Calculated properties

The reaction SiCl2* → SiCl* + Cl* (decomposition of an adsorbed fragment; the group's Cl moves to a surface Ge atom that is two bonds from its site) bridging the two atoms of one dimer (Ge and Ge) on clean Ge(001)-(2×1) apart from the reaction site (surface cell area 2.56 nm²) was studied in r2SCAN+rVV10, where its transition-state interatomic distance of the Cl–Ge bond made in the reaction equals 2.35 Å, its TS bond length of the Si–Cl bond that is cleaved equals 2.79 Å and its lower bound on the imaginary frequency of the transition state equals 104 cm^-1.